DFT results

Formula; Symmetry; Case; Theory; Remark; Result
wurtzite AlN doped with 16.7% In on the cation sites; -; zero stress, single Al₄₀In₈N₄₈ SQS, lowest-energy unconstrained switching path found, 48 f.u. reversed; r²SCAN+rVV10; not checked against measurements; switching barrier 93.6 meV per formula unit
an adlayer of atomic H on Si-terminated C49-TiSi2(021) (axes a < c < b); -; 1.36 nm² cell; optB88-vdW//rev-vdW-DF2; not checked against measurements; mean formation energy per adsorbate (18.4 per nm², against H2(g)) -0.15 eV
clean NiAl(110) surface; -; "surface Ni atom (bonded to 6 Al and 4 Ni, and to Si of the adsorbate; 0.1 Å below the adsorbate-free surface's top heavy atom) beside reacted SiH(NMe2)3 (split into C6H18N3Si (on Al and Ni) and H (on Ni)), adsorption density 1.08 nm⁻²"; r²SCAN ΔSCF on r²SCAN+rVV10 geometries; "its lab check passed, but had no case like this; other products may be lower"; "core-level Ni 2p3/2 binding energy (from the Fermi level, calibrated to one measured line) 853.40 eV; core-level Ni 2p3/2 binding-energy shift (relative to the substrate's own line) 0.52 eV; initial-state part of the Ni 2p3/2 shift (relative to the substrate's own line) 0.47 eV; final-state (screening) part of the Ni 2p3/2 shift (relative to the substrate's own line) 0.05 eV"
diamond cubic silicon; Fd3̄m; Li–vacancy complex (Liᵢ–V_{Si}), net magnetization 2 μB (q = +1), 3 μB (q = 0); HISS; "the spin is unsure; such barriers missed their lab check, and real ones can be far lower"; "Marcus capture barrier (electron capture at charge +1) 1.36 eV; classical capture barrier from the configuration-coordinate curves (hole capture at charge 0) 0.06 eV; Marcus capture barrier (hole capture at charge 0) 0.04 eV"
OH-terminated amorphous Al₂O₃ (7.2 OH nm⁻²); -; "reaction [C6H6N]* + Mo(C6H6)2 → [C6H6N]Mo(C6H6)* + C6H6 at a full inhibitor layer of aniline (bound by aniline + OH* → C6H6N* + H2O; 4.5 per nm²), less one molecule per cell,, surface cell area 1.11 nm², p = 10 Pa"; transition-state theory on optB88-vdW//r²SCAN+rVV10; "not checked against measurements; from a constrained structure, not a true saddle; one patch of a glass that a learned potential made; the slab has a lower form; the true top may be higher; with estimated vibrations"; "Arrhenius activation energy of the reaction from the adsorbed state (250 °C) 2.35 eV; log10 of the rate constant of the reaction from the adsorbed state in s⁻¹ (250 °C) -9.1"
Cu₂O(100) model of the Cu native oxide, with 5.6 bridging OH sites per nm²; -; "reaction [C2H5O]* + Ru(tmm)(CO)3 → [C2H5O]Ru(tmm)(CO)2* + CO (Ru(tmm)(CO)3 = tricarbonyl(trimethylenemethane)ruthenium) at a full inhibitor layer of ethanol (bound by EtOH + OH* → C2H5O* + H2O; 5.6 per nm²), less one molecule per cell,, surface cell area 1.43 nm², p = 10 Pa"; transition-state theory on optB88-vdW//r²SCAN+rVV10; "not checked against measurements; a higher saddle may lie on the way; a surface atom is drawn up, over an unknown barrier; an unconfirmed saddle; with estimated vibrations"; log10 of the rate constant of the reaction from the adsorbed state in s⁻¹ (250 °C) -15.9
Ta3N5; Cmcm; C on Ta's site, on the 8f site with 6 N neighbours at a mean 2.09 Å; r2SCAN; -; "distance from the C atom to its nearest neighbour, N (charge +3) 1.45 Å; displacement of the C atom from the lattice site (charge +3) 0.73 Å; distance from the C atom to its nearest neighbour, N (charge -1) 1.37 Å; displacement of the C atom from the lattice site (charge -1) 1.08 Å"
aqueous WO₂(OH)-OWO₂OH + OH⁻ reaction (W–O cleavage, WO₃ cluster model); -; hydrolytic pathway, 1 M etchant, 4 added explicit waters; B3LYP-D4/C-PCM; "this method missed its lab check; the metal has fewer neighbors than in many solids, so may react far more easily than its film; the metal may hold too few waters; ωB97M-V's barriers on metals are below measured ones; forms with a further bridge, which can be much lower, were left out"; Gibbs energy rise at 25 °C (between the two points that set ωB97M-V's barrier) 37.2 kJ/mol
one In atom on free-standing monolayer h-BN with a 21.8° tilt boundary of pentagons and heptagons, with N-N bonds; -; at the transition state for passing through; r²SCAN+rVV10; -; deformation energy of the sheet 9.75 eV
Ta-doped Rh(111) (one substitutional Ta in the topmost layer); -; -; RPBE on rescaled rev-vdW-DF2 geometries; the same calculation in rev-vdW-DF2 missed its lab check on pure metals; "substitution energy (Ta taken from solid Ta, Rh returned to solid Rh) -1.69 eV; segregation energy (from the like site 4.3 Å deep, negative if this site is favored) 0.38 eV"
t-HfO₂ (100) slab in vacuum (P42/nmc, 16 cation layers); -; 3.6 x 3.6 x 5.2 Å reference cell for hkl, uncovered surfaces; PBEsol on r²SCAN+rVV10 geometries; not checked against measurements; "surface energy (mean of both faces) 1.32 J/m²; energy relative to the bulk monoclinic (P21/c) phase 324.4 meV per cation; energy of the crystal that it was cut from relative to the bulk monoclinic (P21/c) phase 134.8 meV per cation; magnitude of the difference between its faces' vacuum levels 0.00 eV"
amorphous oxide of In and Ga in the atomic ratio 1:1; -; "O atom (of a hydroxyl; neighbours In at 2.18 Å (which has 6 O), In at 2.22 Å (6 O), In at 2.38 Å (7 O); H at 0.980 Å; 0.98 Å from the defect) at interstitial H (charge +1; as a hydroxyl; nearest metals In at 2.6 Å, In at 2.7 Å, In at 2.7 Å, In at 3.0 Å and Ga at 3.0 Å)"; r²SCAN ΔSCF; "a learned potential made the glass; includes a lasting rearrangement of the glass; without the cell's charged background, about 0.2 eV higher per unit of positive charge"; core-level O 1s binding-energy shift (relative to its element's mean in the defect-free film) 1.69 eV
O_i near the interfaces of HfO₂ with a SiO₂ interlayer on Si(001); -; 1.1 Å into the amorphous SiO2 from interface 1, the upper (001) face of Si against SiO2, bonded to 2 Si at charge 0, bonded to 2 Si at charge -2, Fermi level at the VBM of Si, against O2 molecules; HISS; "one site in one model; not converged with the cell's size; its depth differs with its charge; not checked against measurements"; formation energy (charge -1) 1.94 eV
additional F atom in a-Ta₂N; -; single cell, lowest-energy site, Ta neighbors at 2.15, 2.19 and 2.26 Å, no ZPE; RPBE on rescaled r²SCAN geometries; "not checked against measurements; a learned potential made the glass"; solution energy at the most stable site (per atom, from F2 gas) -2.78 eV
gas-phase dissociative ionization e⁻ + BH2(NHtBu) → BH2⁺ + NHtBu + 2 e⁻; -; -; r²SCAN-D4//ωB97X-D3(BJ); not checked against measurements; thermochemical threshold energy at 0 K 14.09 eV
MgCl2(10-14); -; top Mg atom (originally bonded to 5 Cl) carrying 2 PEt3, 1.56 nm² cell; r²SCAN+rVV10; a state may be metastable; "Bader charge of the Mg atom 1.70 e; total Bader charge of the ligands 0.02 e; outward displacement of the Mg atom 1.86 Å; length of the Mg atom's shortest bond to the surface 2.41 Å; number of the Mg atom's remaining bonds to the surface 3"
electron-impact fragmentation of CoCl₂(OH) gas into the cation CoCl(OH)⁺ and the atomic anion Cl⁻; -; -; ωB97M-V//ωB97X-D3(BJ); not checked against measurements; thermochemical threshold energy at 0 K 8.43 eV
an extra Co atom in amorphous Si3N4; -; charge +1, mean over cells; HSE06 on r²SCAN geometries; "not checked against measurements; a learned potential made the glass; the guest binds to a flaw of the glass in some cells; a lower path may be missing"; barrier to migrate 10 Å from its lowest site 2.61 eV
gaseous SiMe2(OEt)2; -; name: diethoxydimethylsilane; ωB97X-D3(BJ); -; "Hirshfeld charge on the Si atom 0.47 e; Hirshfeld charge on each methyl ligand -0.08 e; Hirshfeld charge on each ethoxo ligand -0.15 e"
OH-terminated amorphous Ta₂O₅ (4.7 OH nm⁻²); -; dichlorobis(cyclopentadienyl)hafnium adsorbed, surface cell area 1.27 nm², p = 10 Pa; transition-state theory on HSE06-D3(BJ)//r²SCAN+rVV10; "not checked against measurements; one patch of a glass that a learned potential made; the slab has a lower form"; log10 of the equilibrium fractional coverage by the intact molecule, ignoring reactions (250 °C) 0.0
gas-phase reaction Ru(chd)(CO)2 + HOSiH2OSiH2OH → RuH(OSiH2OSiH2OH)(chd)(CO)2; -; "second reactant: a molecular model of a pair of neighbouring silanols; surface modeled: silica; chd: 1,3-cyclohexadiene"; PBE0-D3(BJ)//ωB97X-D3(BJ); "not checked against measurements; a proton relay through the neighboring OH wasn't searched, and can be far lower"; activation enthalpy at 298 K (from separated reactants, singlet path) 70.0 kJ/mol
Al(acac) adsorbed on Ru(10-11); -; acac: acetylacetonate; rev-vdW-DF2; -; "shortest bond from adsorbate Al to surface Ru 2.42 Å; shortest bond from adsorbate C to surface Ru 2.12 Å; shortest bond from adsorbate O to surface Ru 2.25 Å; longest C-C bond length within the adsorbate 1.51 Å; Al-O bond length within the adsorbate 1.80 Å; longest C-O bond length within the adsorbate 1.41 Å"
gas-phase negative ion formation via e⁻ + RuCl₂(OH) → RuCl(OH) + Cl⁻; -; -; PBE0-D3(BJ)//ωB97X-D3(BJ); "not checked against measurements; a ground state's spin is unsure"; thermochemical threshold energy at 0 K -0.82 eV
Si₄O₅N₂/Si(001) interface; -; Si dangling bond (backed by three Si, a model of the Pb1 centre) with added SH near the interface, at a depth of 1.1 Å in the Si from interface 2; HSE06; one site in one model; net spin moment (charge state 0) 0.00 μB
wurtzite aluminum nitride; P6₃mc; Al on the N site, most stable geometry for each charge state; r2SCAN; not checked against measurements; "relaxation volume (charge 0) 20.4 Å³; slope of the formation energy with tensile biaxial strain in the (001) plane (charge 0) -317 meV/%; slope of the formation energy with tensile strain under uniaxial stress along [100] (charge 0) -113 meV/%"
a-In-Ga-Zn-O (In:Ga:Zn = 1:2:1) containing an O_i defect; -; at a site where it rests at charge 0 as a peroxide ion, with O bonded to Zn at 2.08 Å, Ga at 2.17 Å, In at 2.22 Å, and O bonded to Ga at 2.12 Å, In at 2.18 Å; HSE06; "a learned potential made the glass; not checked against measurements, and a related check on crystals missed; a single hole may be bound too weakly; one site in one model; a lower form of another sort isn't counted"; "transition level below conduction band (0/-1) 0.68 eV; transition level below conduction band (-1/-2) 1.85 eV; transition level above valence band (0/-1) 1.88 eV; transition level above valence band (-1/-2) 0.71 eV"
a single Cu adatom on monolayer 1T-PtSe2; -; -; PBEsol; the same calculation in r2SCAN+rVV10 missed its lab check on metal adatoms; adsorption energy from the free atom (negative if bound) -2.160 eV
bixbyite indium(III) oxide; Ia3̄; N–C complex (N_{O}–C_{O}), charge +3, C1 symmetry, local vibrational mode: the 4th highest of 7; r2SCAN; its lab check passed, but had no case like this; "harmonic wavenumber 805 cm-1; harmonic wavenumber (¹⁵N in place of ¹⁴N at the defect's N) 802 cm-1; harmonic wavenumber (¹³C in place of ¹²C at the defect's C) 783 cm-1"
LaIr2; Fd-3m; r2SCAN structure; HSE06; -; product ρλ of resistivity and mean free path (constant mean free path) 30.7 ×10⁻¹⁶ Ω m²
gas-phase reaction SiF2Cl2 → SiFCl2 + F; -; -; PBE0-D3(BJ); -; "Si-F distance to the leaving ligand in the reactant 1.570 Å; total Wiberg-Mayer bond order to the leaving ligand 0.67; relaxed force constant of the bond that breaks 592 N/m; Bader charge on the leaving ligand in the reactant -0.84 e; electronic dissociation energy to unrelaxed fragments 639 kJ/mol"
low-density non-crystalline InGaZnO₄ (mass density 5.53 g/cm³); -; "In atom (bonded to 5 O; 2.61 Å from the defect) at interstitial H (charge +1; as a hydroxyl; nearest metals Zn at 2.5 Å, In at 2.6 Å, Zn at 2.6 Å, Ga at 2.7 Å and Zn at 2.9 Å)"; r2SCAN; "such values missed their lab check, which had only other elements; a learned potential made the glass; the structure isn't a minimum in HSE06; includes a lasting rearrangement of the glass"; "quadrupole coupling C_Q of ¹¹⁵In 171 MHz; field-gradient asymmetry η 0.63"
gaseous GaMe3(CO)⁺; -; doublet, cation of: carbonyltrimethylgallium; ωB97X-D3(BJ); -; "Hirshfeld charge on the Ga atom 0.57 e; least positive Hirshfeld charge on one methyl ligand -0.02 e; most positive Hirshfeld charge on one methyl ligand 0.24 e; Hirshfeld charge on the carbonyl ligand 0.24 e; Hirshfeld spin population on the Ga atom 0.14; lowest Hirshfeld spin population on one methyl ligand 0.05"